Nb5Rh6Au [Immm] by DFT (r2SCAN) → orbital-resolved DOS at E_F for Nb 4d (eV⁻¹ per Nb atom) 0.84, orbital-resolved DOS at E_F for Rh 4d (eV⁻¹ per Rh atom) 0.48, orbital-resolved DOS at E_F for Au 5d (eV⁻¹ per Au atom) 0.19
TmMn2 [P63/mmc] by DFT (r2SCAN) → orbital-resolved DOS at E_F for Tm 5d (eV⁻¹ per Tm atom) 0.70, orbital-resolved DOS at E_F for Mn 3d (eV⁻¹ per Mn atom) 0.52
ZrWFe4 [F-43m] by DFT (r2SCAN) → orbital-resolved DOS at E_F for Zr 4d (eV⁻¹ per Zr atom) 0.77, orbital-resolved DOS at E_F for W 5d (eV⁻¹ per W atom) 2.06, orbital-resolved DOS at E_F for Fe 3d (eV⁻¹ per Fe atom) 0.58
monoclinic LaSc2 [C2/m] by DFT (r2SCAN) → orbital-resolved DOS at E_F for La 5d (eV⁻¹ per La atom) 0.96, orbital-resolved DOS at E_F for La 4f (eV⁻¹ per La atom) 0.13, orbital-resolved DOS at E_F for Sc 3d (eV⁻¹ per Sc atom) 1.17
TiV3Se8 [R-3m] by r²SCAN+rVV10 → orbital-resolved DOS at E_F for Ti 3d (eV⁻¹ per Ti atom) 0.13, orbital-resolved DOS at E_F for V 3d (eV⁻¹ per V atom) 0.46, orbital-resolved DOS at E_F for Se 4p (eV⁻¹ per Se atom) 0.13
rhombohedral Ag3Mn3TiS8 [R-3m] by DFT (r2SCAN) → orbital-resolved DOS at E_F for Ag 4d (eV⁻¹ per Ag atom) 0.075, orbital-resolved DOS at E_F for Mn 3d (eV⁻¹ per Mn atom) 0.24, orbital-resolved DOS at E_F for Ti 3d (eV⁻¹ per Ti atom) 0.61, orbital-resolved DOS at E_F for S 3p (eV⁻¹ per S atom) 0.20
tetragonal Zr3Au2 [P4/mmm] by DFT (r2SCAN) → orbital-resolved DOS at E_F for Zr 4d (eV⁻¹ per Zr atom) 1.05, orbital-resolved DOS at E_F for Au 5d (eV⁻¹ per Au atom) 0.11
tetragonal CaTi4Rh5 [P4/mmm] by DFT (r2SCAN) → orbital-resolved DOS at E_F for Ca 3d (eV⁻¹ per Ca atom) 0.21, orbital-resolved DOS at E_F for Ti 3d (eV⁻¹ per Ti atom) 0.94, orbital-resolved DOS at E_F for Rh 4d (eV⁻¹ per Rh atom) 0.51
orthorhombic Ti6WRu5 [Immm] by DFT (r2SCAN) → orbital-resolved DOS at E_F for Ti 3d (eV⁻¹ per Ti atom) 0.33, orbital-resolved DOS at E_F for W 5d (eV⁻¹ per W atom) 1.00, orbital-resolved DOS at E_F for Ru 4d (eV⁻¹ per Ru atom) 0.31
monoclinic CaIrZnIn [C2/m] by DFT (r2SCAN) → orbital-resolved DOS at E_F for Ca 3d (eV⁻¹ per Ca atom) 0.35, orbital-resolved DOS at E_F for Ir 5d (eV⁻¹ per Ir atom) 0.53, orbital-resolved DOS at E_F for Zn 3d (eV⁻¹ per Zn atom) 0.015, orbital-resolved DOS at E_F for In 5s (eV⁻¹ per In atom) 0.079, orbital-resolved DOS at E_F for In 5p (eV⁻¹ per In atom) 0.55
orthorhombic Nd3Au6Sn5 [Pmmn] by DFT (r2SCAN) → orbital-resolved DOS at E_F for Nd 5d (eV⁻¹ per Nd atom) 0.62, orbital-resolved DOS at E_F for Au 5d (eV⁻¹ per Au atom) 0.082, orbital-resolved DOS at E_F for Sn 5s (eV⁻¹ per Sn atom) 0.054, orbital-resolved DOS at E_F for Sn 5p (eV⁻¹ per Sn atom) 0.30
hexagonal Ba2SrZn6 [P6/mmm] by DFT (r2SCAN) → orbital-resolved DOS at E_F for Ba 5d (eV⁻¹ per Ba atom) 1.12, orbital-resolved DOS at E_F for Sr 4d (eV⁻¹ per Sr atom) 0.75, orbital-resolved DOS at E_F for Zn 3d (eV⁻¹ per Zn atom) 0.005